Calculated properties

F-for-OH exchanged GaN(10-10) at 4.1 per nm², with one OH on each top Ga and one H on each top N before the exchange, reaction OH(surface) + HF(g) → F(surface) + H2O(g), 0.99 nm² surface cell / HSE06//r2SCAN+rVV10 (remark: not checked against measurements) / mean ΔE_rxn from zero up to this coverage -0.28 eV / interval-averaged reaction energy (coverage from 2.0/nm² to the current coverage) -0.28 eV
initially bare Ag(100), after adsorbing 0.8 F per nm², reaction F(g) → F(surface), 1.33 nm² cell / rev-vdW-DF2//r2SCAN+rVV10 (remark: r2SCAN+rVV10 missed its lab check) / mean ΔE_rxn from zero up to this coverage -3.84 eV
tetragonal SrTiO3(001) with SrO termination, initially bare, after exchange of 7.4 O/nm², each for 2 F, reaction O(surface) + 2 HF(g) → 2 F(surface) + H2O(g), 1.21 nm² surface cell / rev-vdW-DF2//r2SCAN+rVV10 (remark: not checked against measurements; a rebuilt layer, which a real surface needn't reach) / mean ΔE_rxn from zero up to this coverage -2.30 eV / interval-averaged reaction energy (coverage from 5.0/nm² to the current coverage) -1.88 eV
Ir(111), with a quarter layer of O in fcc hollows (2×2), after adsorbing 15.7 F per nm², reaction 1/2 F2(g) → F(surface), 1.02 nm² cell / rev-vdW-DF2//r2SCAN+rVV10 (remark: r2SCAN+rVV10 missed its lab check; a rebuilt layer, which a real surface needn't reach) / mean ΔE_rxn from zero up to this coverage -2.02 eV / interval-averaged reaction energy (coverage from 11.8/nm² to the current coverage) -1.67 eV
initially bare Ru(0001), after adsorbing 11.9 I per nm², reaction I(g) → I(surface), 0.76 nm² cell / r2SCAN+rVV10 (remark: this method missed its lab check; a rebuilt layer, which a real surface needn't reach) / mean ΔE_rxn from zero up to this coverage -2.32 eV
initially bare Si(100), with buckled dimers (p(2×2)), after adsorbing 5.1 HCl per nm², reaction HCl(g) → HCl(surface, split or whole), 1.18 nm² cell / HSE06//r2SCAN+rVV10 (remark: r2SCAN+rVV10 missed its lab check on metals; a rebuilt layer, which a real surface needn't reach) / interval-averaged reaction energy (coverage from 3.4/nm² to the current coverage) -0.73 eV
α-quartz SiO2(10-10) with 7.6 vicinal silanols per nm², after adsorbing 4.6 HF per nm², reaction HF(g) → HF(surface, split or whole), 1.31 nm² cell / RPA@PBEsol//r2SCAN+rVV10 (remark: not checked against measurements) / mean ΔE_rxn from zero up to this coverage -0.69 eV
initially bare Rh(100), after adsorbing 3.5 S per nm², reaction H2S(g) → S(surface) + H2(g), 1.15 nm² cell / RPBE//r2SCAN+rVV10 (remark: r2SCAN+rVV10 missed its lab check) / mean ΔE_rxn from zero up to this coverage -2.33 eV
fluorinated anatase TiO2(101), with 5.2 terminal F and 5.2 bridging F per nm², after replacing 0.9 O per nm² by 2 F each, reaction O(surface) + 2 HF(g) → 2 F(surface) + H2O(g), 1.16 nm² cell / rev-vdW-DF2//r2SCAN+rVV10 (remark: not checked against measurements; a rebuilt layer, which a real surface needn't reach) / mean ΔE_rxn from zero up to this coverage -0.20 eV
(10-10) face of beta-Si3N4, initially unpassivated, after 0.8 N per square nanometer are each substituted with 3 Br, reaction N(surface) + 3/2 Br2(g) → 3 Br(surface) + 1/2 N2(g), 1.32 nm² surface cell / r2SCAN+rVV10 (remark: not checked against measurements; a rebuilt layer, which a real surface needn't reach) / mean ΔE_rxn from zero up to this coverage -7.68 eV
initially bare rutile SnO2(110), after replacing 7.0 O per nm² by 2 Br each, reaction O(surface) + Br2(g) → 2 Br(surface) + 1/2 O2(g), 1.29 nm² cell / r2SCAN+rVV10 (remark: not checked against measurements; a rebuilt layer, which a real surface needn't reach; sensitive to the slab's thickness) / mean ΔE_rxn from zero up to this coverage 0.72 eV
Si0.5Ge0.5(100)-(2×1), with one H on each dimer atom, after adsorbing 6.5 O per nm², reaction H2O(g) → O(surface) + H2(g), 1.23 nm² cell / rev-vdW-DF2//r2SCAN+rVV10 (remark: r2SCAN+rVV10 missed its lab check on metals; a rebuilt layer, which a real surface needn't reach; one random arrangement of the alloy) / mean ΔE_rxn from zero up to this coverage -1.36 eV
ZrN(100) + 2.4 Br/nm² (adsorbed on the bare surface), reaction HBr(g) → Br(surface) + 1/2 H2(g), 0.84 nm² surface cell / rev-vdW-DF2//r2SCAN+rVV10 (remark: not checked against measurements) / mean ΔE_rxn from zero up to this coverage -2.29 eV
Ge(100)-(2×1) slab, one OH plus one H per dimer, every OH on the same row side, after F substitution of 2.3 OH per square nanometre, reaction OH(surface) + HF(g) → F(surface) + H2O(g), 1.28 nm² surface cell / HSE06//r2SCAN+rVV10 (remark: r2SCAN+rVV10 missed its lab check on metals) / mean ΔE_rxn from zero up to this coverage -0.29 eV / interval-averaged reaction energy (coverage from 1.6/nm² to the current coverage) -0.28 eV
(11-20) face of 4H-SiC, initially bare, after uptake of 7.5 S per square nanometre, reaction S(g) → S(surface), 1.07 nm² surface cell / HSE06//r2SCAN+rVV10 (remark: r2SCAN+rVV10 missed its lab check on metals) / mean ΔE_rxn from zero up to this coverage -4.37 eV
initially bare NiSi(010) surface (Pnma, shortest axis b) at an adsorbed S coverage of 14.2 nm⁻², reaction S(g) → S(surface), 1.13 nm² surface cell / RPBE//r2SCAN+rVV10 (remark: not checked against measurements; a rebuilt layer, which a real surface needn't reach; the starting surface has a lower form) / mean ΔE_rxn from zero up to this coverage -3.77 eV
hydroxylated monoclinic ZrO2(001), with 7.5 bridging OH per nm², after replacing 5.6 OH per nm² by Br, reaction OH(surface) + 1/2 Br2(g) → Br(surface) + 1/2 O2(g) + 1/2 H2(g), 1.07 nm² cell / HSE06//r2SCAN+rVV10 (remark: not checked against measurements) / mean ΔE_rxn from zero up to this coverage 2.12 eV
reconstructed fluorinated h-La2O3(0001) with F, after substitution of 1.7 O nm⁻² by 2 F apiece, reaction O(surface) + 2 HF(g) → 2 F(surface) + H2O(g), 1.20 nm² surface cell / rev-vdW-DF2//r2SCAN+rVV10 (remark: not checked against measurements) / mean ΔE_rxn from zero up to this coverage -1.87 eV / interval-averaged reaction energy (coverage from 0.8/nm² to the current coverage) -2.12 eV